First-principles data

According to r²SCAN, the Ca-Mg-Zn-In compound CaMg₂Zn₂In₂ (R3̄m) has a magnitude of the Mg quadrupole coupling constant of 1.33 MHz, a highest pure quadrupole resonance frequency of magnesium of 0.399 MHz, an electric field gradient (EFG) Vzz at zinc nuclei of 7.75 ×10²¹ V/m², an asymmetry parameter of the electric field gradient at Zn of 0.00, a magnitude of the Zn quadrupole coupling constant of 22.9 MHz and a highest pure quadrupole resonance frequency of zinc of 6.86 MHz.
At the r2SCAN+rVV10 level, CdSnSbAs (R3m) shows a magnitude of the Sb quadrupole coupling constant of 208 MHz, a highest pure quadrupole resonance frequency of antimony of 62.4 MHz, an electric field gradient (EFG) Vzz at arsenic nuclei of 18.3 ×10²¹ V/m², an asymmetry parameter of the electric field gradient at As of 0.00, a magnitude of the As quadrupole coupling constant of 138 MHz and a highest pure quadrupole resonance frequency of arsenic of 69.0 MHz.
According to r²SCAN, the Sr-Ca-Ag-In compound SrCaAg₄In₂ (R3̄m) has a magnitude of the Ca quadrupole coupling constant of 0.810 MHz, a highest pure quadrupole resonance frequency of calcium of 0.173 MHz, an electric field gradient (EFG) Vzz at indium nuclei of 12.3 ×10²¹ V/m², an asymmetry parameter of the electric field gradient at In of 0.00, a magnitude of the In quadrupole coupling constant of 230 MHz and a highest pure quadrupole resonance frequency of indium of 38.3 MHz.
According to r2SCAN+rVV10, the La-Y-Sc-Bi compound LaY₂ScBi₄ (P2/m) has a magnitude of the Sc quadrupole coupling constant of 1.17 MHz and a highest pure quadrupole resonance frequency of scandium of 0.247 MHz.
At the r²SCAN level, the Mg-Nb-Co compound MgNb₂Co₂ (P4/mbm) shows a magnitude of the Nb quadrupole coupling constant of 46.9 MHz, a highest pure quadrupole resonance frequency of niobium of 7.58 MHz, an electric field gradient (EFG) Vzz at cobalt nuclei of 4.20 ×10²¹ V/m², an asymmetry parameter of the electric field gradient at Co of 0.37, a magnitude of the Co quadrupole coupling constant of 42.7 MHz and a highest pure quadrupole resonance frequency of cobalt of 9.02 MHz.
According to r²SCAN, the Nb-V-Sn compound NbVSn (I4mm) has a magnitude of the V quadrupole coupling constant of 1.50 MHz, a highest pure quadrupole resonance frequency of vanadium of 0.322 MHz, an electric field gradient (EFG) Vzz at tin nuclei of -10.6 ×10²¹ V/m² and an asymmetry parameter of the electric field gradient at Sn of 0.00.
At the r2SCAN+rVV10 level, C₁₂H₂₄Br₂CaN₆O₇ (C2) shows a magnitude of the Br quadrupole coupling constant of 37.2 MHz and a highest pure quadrupole resonance frequency of bromine of 20.7 MHz.
At the r2SCAN+rVV10 level, rubidium copper plutonium selenide (RbCuPu₂Se₄) (Cmcm) shows a magnitude of the Cu quadrupole coupling constant of 10.8 MHz and a highest pure quadrupole resonance frequency of copper of 6.17 MHz.
At the r2SCAN+rVV10 level, calcium aluminum bromide (CaAl₂Br₈) (C2/c) shows a magnitude of the Al quadrupole coupling constant of 4.93 MHz and a highest pure quadrupole resonance frequency of aluminum of 1.47 MHz.
At the r²SCAN level, strontium silver germanide (SrAg₅Ge₂) (Immm) shows a magnitude of the Ge quadrupole coupling constant of 22.3 MHz and a highest pure quadrupole resonance frequency of germanium of 3.66 MHz.
According to r²SCAN, the Sc-Zr-Cu compound ScZrCu (Fmmm) has a magnitude of the Zr quadrupole coupling constant of 54.0 MHz, a highest pure quadrupole resonance frequency of zirconium of 16.2 MHz, an electric field gradient (EFG) Vzz at copper nuclei of 7.60 ×10²¹ V/m², an asymmetry parameter of the electric field gradient at Cu of 0.69, a magnitude of the Cu quadrupole coupling constant of 40.4 MHz and a highest pure quadrupole resonance frequency of copper of 21.8 MHz.
At the r²SCAN level, RbLiTlF5 (C2/c) shows a magnitude of the Li quadrupole coupling constant of 0.026 MHz, a highest pure quadrupole resonance frequency of lithium of 0.013 MHz, an electric field gradient (EFG) Vzz at thallium nuclei of 10.2 ×10²¹ V/m² and an asymmetry parameter of the electric field gradient at Tl of 0.75.